Computed values

compound & case & method & remark & average reaction energy per adsorbate (uncoated surface and gas as reference, negative = favourable) [eV] \\
\hline
Cu(100) (clean surface) & ordered monolayer of the thiol C11H24OS (R-SH → RS* + ½ H2, R = 11-hydroxyundecyl), 4.51 molecules per square nanometre, with 2 in the computational cell & optB88-vdW on rev-vdW-DF2 geometries & not checked against measurements; without the metal adatoms that real thiolates bind & -2.70 \\
bare monoclinic HfO2(001) substrate & ordered monolayer of the phosphonic acid C11H25O3P (R-PO(OH)2 → RPO3H* + H*, R = undecyl, H* on a surface anion), 3.79 molecules per square nanometre, with 1 in the computational cell & optB88-vdW on rev-vdW-DF2 geometries & not checked against measurements; includes a rearrangement of the surface & -4.76 \\